{"compound": "Sr2Ni3", "system": "(100) film, about 8 Å thick, with Eu for the outermost Sr", "method": "HISS", "remark": "doubtful: the cells may be in different spin or electronic states, so their differences needn't come from the stated change", "density of electronic states g(E) within roughly 0.2 eV on either side of the Fermi level [states/eV per atom]": 0.376}
{"compound": "BaZnAl3", "space_group": "I-4m2", "system": "(100) surface, 8.9 Å film", "method": "PBEsol", "density of electronic states g(E) within roughly 0.2 eV on either side of the Fermi level [states/eV per atom]": 0.555}
{"compound": "Zr2NiP2", "space_group": "P63/mmc", "system": "(11-20) surface, 3.7 Å film", "method": "N12", "density of electronic states g(E) within roughly 0.2 eV on either side of the Fermi level [states/eV per atom]": 0.817}
{"compound": "SrCaPtAl", "space_group": "R3m", "system": "(11-20) surface, 12.9 Å film", "method": "TM", "density of electronic states g(E) within roughly 0.2 eV on either side of the Fermi level [states/eV per atom]": 0.833}
{"compound": "In2AlTe4", "space_group": "I-42m", "system": "(101) face, slab thickness = 5.7 Å", "method": "r²SCAN", "density of electronic states g(E) within roughly 0.2 eV on either side of the Fermi level [states/eV per atom]": 0.739}
{"compound": "CoPtCu4", "space_group": "P-3m1", "system": "(10-10) face, slab thickness = 9.0 Å", "method": "optPBE-vdW", "density of electronic states g(E) within roughly 0.2 eV on either side of the Fermi level [states/eV per atom]": 0.697, "spin polarisation of the electronic states near the Fermi level [%]": -39.18, "largest atomic spin magnetic moment [μ_B]": 1.608}
{"compound": "PdIn2", "space_group": "I4/mcm", "system": "(100) face, slab thickness = 9.8 Å", "method": "r2SCAN+D3(BJ)", "density of electronic states g(E) within roughly 0.2 eV on either side of the Fermi level [states/eV per atom]": 0.363}
{"compound": "NbW3", "space_group": "Fm-3m", "system": "(110) face, slab thickness = 6.7 Å", "method": "HSE06", "density of electronic states g(E) within roughly 0.2 eV on either side of the Fermi level [states/eV per atom]": 0.807}
{"compound": "MoSi3C4", "space_group": "Cm", "system": "(010) surface, 7.7 Å film", "method": "HSE06", "density of electronic states g(E) within roughly 0.2 eV on either side of the Fermi level [states/eV per atom]": 0.179}
{"compound": "Ru3RhAl4", "space_group": "P4/mmm", "method": "SOGGA", "density of electronic states g(E) within roughly 0.2 eV on either side of the Fermi level [states/eV per atom]": 0.612}
{"compound": "Ca2Au2Zn", "space_group": "P4/mbm", "method": "LDA", "density of electronic states g(E) within roughly 0.2 eV on either side of the Fermi level [states/eV per atom]": 0.542}
{"compound": "MnCoNi2", "space_group": "I4/mmm", "system": "(100) face, slab thickness = 3.5 Å", "method": "HSE06", "density of electronic states g(E) within roughly 0.2 eV on either side of the Fermi level [states/eV per atom]": 0.182, "spin polarisation of the electronic states near the Fermi level [%]": 64.35, "largest atomic spin magnetic moment [μ_B]": 4.220}
{"compound": "AuAsTe", "space_group": "Cm", "system": "(010) face, slab thickness = 10.0 Å", "method": "HSE06", "density of electronic states g(E) within roughly 0.2 eV on either side of the Fermi level [states/eV per atom]": 0.281}
{"compound": "CdSn4Te5", "space_group": "I4", "method": "r2SCAN+SOC", "density of electronic states g(E) within roughly 0.2 eV on either side of the Fermi level [states/eV per atom]": 0.107}
{"compound": "PrCd2", "system": "slab cut parallel to the (10-10) plane, ca. 9 Å thick", "method": "MGGAC", "density of electronic states g(E) within roughly 0.2 eV on either side of the Fermi level [states/eV per atom]": 1.119, "spin polarisation of the electronic states near the Fermi level [%]": 30.45, "largest atomic spin magnetic moment [μ_B]": 2.407}
{"compound": "MnCr2WO8", "space_group": "Cmmm", "system": "(100) face, slab thickness = 9.5 Å", "method": "PBEsol", "remark": "not the ground state", "density of electronic states g(E) within roughly 0.2 eV on either side of the Fermi level [states/eV per atom]": 0.496, "spin polarisation of the electronic states near the Fermi level [%]": 67.22, "largest atomic spin magnetic moment [μ_B]": 3.541}
{"compound": "VMo5", "space_group": "Cmmm", "system": "(100) face, slab thickness = 8.8 Å", "method": "LDA", "remark": "doubtful", "density of electronic states g(E) within roughly 0.2 eV on either side of the Fermi level [states/eV per atom]": 0.823}
{"compound": "ScPd7Ga2", "space_group": "I4/mmm", "system": "(100) surface, 6.0 Å film", "method": "HSE06", "density of electronic states g(E) within roughly 0.2 eV on either side of the Fermi level [states/eV per atom]": 0.285}
{"compound": "Pd2Ag7", "space_group": "P-31m", "system": "(0001) face, slab thickness = 13.9 Å", "method": "r2SCAN+SOC", "remark": "doubtful", "density of electronic states g(E) within roughly 0.2 eV on either side of the Fermi level [states/eV per atom]": 0.259}
{"compound": "Mg6Ir2Rh", "system": "(0001) film, about 8 Å thick (on the ordered crystal's own axes)", "method": "HSE06", "density of electronic states g(E) within roughly 0.2 eV on either side of the Fermi level [states/eV per atom]": 0.325}
{"compound": "MgRh2Si", "space_group": "Fm-3m", "system": "(110) face, slab thickness = 4.2 Å", "method": "LDA", "remark": "doubtful", "density of electronic states g(E) within roughly 0.2 eV on either side of the Fermi level [states/eV per atom]": 0.486}
{"compound": "CeRuAsO", "space_group": "P4/nmm", "system": "(101) surface, 10.8 Å film", "method": "PBEsol", "remark": "doubtful", "density of electronic states g(E) within roughly 0.2 eV on either side of the Fermi level [states/eV per atom]": 1.554}
{"compound": "La4Zn3Ga", "space_group": "R-3m", "system": "(11-20) face, slab thickness = 5.2 Å", "method": "r²SCAN", "density of electronic states g(E) within roughly 0.2 eV on either side of the Fermi level [states/eV per atom]": 1.275}
{"compound": "NbMoO4", "space_group": "I-4m2", "system": "(100) face, slab thickness = 4.0 Å", "method": "rMS-RPBEl", "density of electronic states g(E) within roughly 0.2 eV on either side of the Fermi level [states/eV per atom]": 0.492}